optB88-vdW//rev-vdW-DF2 run on HCO* → CO* + H* on the Si-terminated Mo5Si3(110) surface (remark: not checked against measurements) finished: reaction energy (each species adsorbed separately) = -0.64 eV
HISS run on near-interfacial O_i defect in an a-SiO2/a-InGaZnO4 stack, 1.8 Å into the amorphous SiO2 from interface 1, bonded to 2 Si at charge +2, bonded to 2 Si at charge -2, Fermi level at the VBM of amorphous InGaZnO4, against O2 molecules (remark: one site in one model; includes a wider rearrangement of the stack; the defect moves or rebonds away from this site; not converged with the cell's size; not checked against measurements) finished: formation energy (charge +1) = 0.42 eV